Computed values

compound	symmetry	system	functional	remark	result
triclinic Pt2IrNi8	P-1, no. 2	193Ir Mössbauer spectrum	r²SCAN	-	QS(Ir) 1.00 mm/s; electric field gradient V_zz at Ir 5.62 ×10²¹ V/m²; EFG asymmetry parameter η at the Ir site 0.99
rhombohedral In4HgAs4Se	R3m, no. 160	arsenic vacancy (V_As), 3a site at (0, 0, 0.05)	HSE	further charges may be stable	(3+/1+) level relative to the valence band maximum 0.14 eV; (3+/1+) level's depth below the conduction band minimum 0.16 eV; (1+/0) level relative to the valence band maximum 0.30 eV; (1+/0) level's depth below the conduction band minimum 0.00 eV
Cu3Au(111) on top of Mo2N(001)	-	-	r²SCAN+rVV10	-	equilibrium contact angle 21 deg
Ba3LuRu2O9	P63/mmc	-	r²SCAN with spin–orbit coupling	-	ruthenium orbital moment m_orb for S ∥ c -0.018 μB; orbital moment μ_L of Ru for spins parallel to the a axis 0.016 μB
MgV2O6(001)/trigonal SiO2(01-11) stack	-	-	r²SCAN+rVV10	-	work of separation 1.30 J m-2; interface dipole barrier -0.82 eV
tetragonal VGdO4	P4/nbm, no. 125	-	r²SCAN with spin–orbit coupling	-	anisotropy constant K 0.13 MJ/m³; anisotropy energy E_ani 0.060 meV per magnetic atom
ferroelectric orthorhombic HfO2	-	ruthenium in an interstitial position (Ru_i)	r²SCAN with HSE06 band edges	further charges may be stable	no-phonon line energy for hole trapping by the defect in charge state +1 3.49 eV; lattice reorganization energy λ (h⁺ capture, initial q = +1) 1.80 eV; avg. phonon energy (h⁺ capture at q = +1) 47 meV; lower bound on the HR factor for hole capture at charge +1 38.7; classical energy barrier for hole capture by multiphonon emission at charge +1 0.40 eV; peak emission energy E_em for hole capture at charge +1 (if radiative) 1.69 eV
monoclinic NbInO4	C2/m, no. 12	oxygen vacancy (V_O), 4i site at (0.13, 0, 0.99), under the growth conditions most favorable for the defect	r²SCAN with HSE06 band edges	-	defect formation energy with E_F halfway between the VBM and CBM 0.54 eV
triclinic C20H22F6S2Sb	P-1, no. 2	-	r²SCAN+rVV10	-	calculated min. direct gap 0.77 eV; calculated SOC-corrected band gap 0.75 eV
monoclinic Bi3Ba4SbO12	C2/m, no. 12	-	HSE06 with spin–orbit coupling	-	intrinsic S at T = 600 K (DOS scattering model) -926 μV/K
tetragonal Pt2CoZr	P4/mmm, no. 123	-	r²SCAN with spin–orbit coupling	-	zirconium orbital moment m_orb for S ∥ c -0.005 μB; orbital moment μ_L of Co for spins parallel to the a axis 0.051 μB
tetragonal GdLaO2I2	P4mm, no. 99	-	r²SCAN with spin–orbit coupling	-	gadolinium orbital moment m_orb for S ∥ c 0.019 μB; orbital moment μ_L of Gd for spins parallel to the a axis 0.016 μB